Simulation summary

According to r2SCAN ΔSCF, an In atom (with a share of the trapped electrons; neighbours O at 2.03, 2.17 and 2.17 Å; nearest metal In at 2.67 Å; 4.28 Å from the defect) at interstitial H (charge -1; as a hydroxyl; nearest metals Zn at 2.5 Å, Ga at 2.6 Å, Zn at 2.6 Å, Zn at 2.6 Å and In at 2.7 Å) in a-InGaZnO (In:Ga:Zn = 3:1:2) (remark: not checked against measurements; a learned potential made the glass; it may ionize in a larger cell; metals trap two of the electrons, and in HSE06 such forms are almost never as stable as charge +1; includes a lasting rearrangement of the glass; without the cell's charged background, about 0.2 eV higher per unit of positive charge) has a ΔE_B(In 3d) with respect to the pristine-film In average of -0.33 eV.
At the r2SCAN with spin–orbit coupling + Boltzmann transport with a constant mean free path level, Rh3P2 (P-4m2) (r2SCAN structure) (remark: the same calculation in r2SCAN missed its lab check; the lattice has imaginary phonons at 295 K in one or more functionals) shows an apparent Hall density at T = 295 K based on the magnitude of the average R_H of 8.76 ×10²² cm⁻³ and a ratio of Hall mobility to mean free path (in nm) at 295 K of 0.459 cm²/(V s).